[derived from the RPA on formation and cohesion (on PBEsol's orbitals)] orthorhombic LaBN (Cmcm): formation energy per N atom by the RPA = -3.22 eV
[r2SCAN+U, with Eu²⁺ and U = 5 eV] PbFCl-type europium(II) fluoride bromide: position of the lowest empty 4f level by r2SCAN+U = 12.5 eV, position of the highest filled 4f level by r2SCAN+U = 1.9 eV
[r2SCAN+rVV10] TlSn2IrS6 (R-3): net magnetic moment = 0.00 μB per atom
[PBEsol] tetragonal Fe4Ni5Ge3 (I-4m2): volume = 11.3 Å³ per atom
[r²SCAN] YZrTaO6 (C2/c): formation energy = -3.52 eV per atom
[r²SCAN] tetragonal KInAt4 (I4_1/a): formation energy = -0.81 eV per atom
[r2SCAN+rVV10] ilmenite magnesium metastannate: volume = 11.2 Å³ per atom
[r2SCAN+rVV10] rhombohedral Ba4Gd4Th12As19 (R3m): density = 7.97 g/cm³, energy above competing phases = 57 meV/atom, cohesive energy = 5.66 eV/atom, states at Fermi level = 0.34 per eV per atom
[r²SCAN] tetragonal Yb4Sn2O (I4/mmm): formation energy = -1.47 eV per atom
[r2SCAN+rVV10] tetragonal TiTa3Tc (I4mm): net magnetic moment = 0.00 μB per atom
[G0W0 with the Bethe-Salpeter equation (from r2SCAN)] tetragonal La2Th2O7 (P-4m2): theoretical optical gap by G0W0 and the Bethe-Salpeter equation = 4.08 eV, energy of the lowest direct exciton by G0W0 and the Bethe-Salpeter equation = 4.13 eV, theoretical binding energy of the exciton that the optical gap counts = 0.44 eV
[r²SCAN] orthorhombic Ba2CdScTe4I (Cmc2_1): volume = 36.1 Å³ per atom
[HSE06] trigonal Ba4Ac2GeTe5 (P-3m1): theoretical band gap = 0.67 eV
[r²SCAN] cubic LuRu2Al (Fm-3m): density = 10.71 g/cm³, cohesive energy = 5.60 eV/atom, states at Fermi level = 0.97 per eV per atom
[r²SCAN] orthorhombic Li2NiMnO4 (Imma): theoretical band gap = 0.63 eV
[r²SCAN] hexagonal TlFe3Te3 (P6_3/m): formation energy = -0.10 eV per atom
[rev-vdW-DF2] cubic Cs2TaCl6 (Fm-3m): density = 4.11 g/cm³, energy above competing phases = -20 meV/atom, states at Fermi level = 0.87 per eV per atom
[r²SCAN] triclinic Ba3Ti4F18 (P-1): density = 3.77 g/cm³, energy above competing phases = 5 meV/atom, cohesive energy = 5.46 eV/atom
[HSE06] rhombohedral KAsF6 (R-3): net magnetic moment = 0.00 μB per atom
[r2SCAN+U] triclinic CuNiO(SO4) (P-1): formation energy = -1.27 eV per atom
[HSE06] tetragonal LiCuAl2Se4 (I-4): theoretical band gap = 3.05 eV
[PBE] orthorhombic BaCr2F7 (Imma): net magnetic moment = 0.70 μB per atom
[PBE] A15 Ti3Ir: bulk modulus = 165 GPa
[r²SCAN] rhombohedral BiRuF6 (R-3): largest atomic moment = 0.66 μB, magnetisation = 0.00 T, lead of parallel spins over the best other order = 0.0 meV per magnetic atom
[r2SCAN+U+rVV10] orthorhombic TlMnCl3 (thallium manganese trichloride) (Pnma): density = 4.92 g/cm³, energy above competing phases = 9 meV/atom [expt.: TlMnCl3 (phase not stated): density 4.74 g/cm³ (297 K, immersion in n-dodecane)]
[r2SCAN+rVV10] monoclinic In2Te3 (indium sesquitelluride) (C2/m): density = 5.57 g/cm³, energy above competing phases = 44 meV/atom, cohesive energy = 2.94 eV/atom [expt.: In2Te3 (F-43m): density 5.798 g/cm³ (X-ray), cohesive energy 2.72 eV per atom (heats of formation)]
[PBE] rhombohedral LiFeF6 (R-3): formation energy = -2.12 eV per atom
[r2SCAN+U] quadruple perovskite LuCu3Fe4O12: largest atomic moment = 3.90 μB, magnetisation = 0.00 T, lead of parallel spins over the best other order = -202 meV per magnetic atom
[r²SCAN] monoclinic LiFeSi (P2_1/m): formation energy = -0.13 eV per atom
[HSE06+D3] CsNbS2 (P63/mmc): net magnetic moment = 0.00 μB per atom
[r2SCAN+rVV10] demicheleite-(I) (bismuth thioiodide): density = 6.05 g/cm³, energy above competing phases = 22 meV/atom, cohesive energy = 2.84 eV/atom [expt.: density 6.6 g/cm³ (paraelectric phase I)]
[r2SCAN+rVV10] orthorhombic BaNi2GeP (Pnma), ISPIN = 1: density = 6.15 g/cm³, cohesive energy = 4.66 eV/atom, states at Fermi level = 0.37 per eV per atom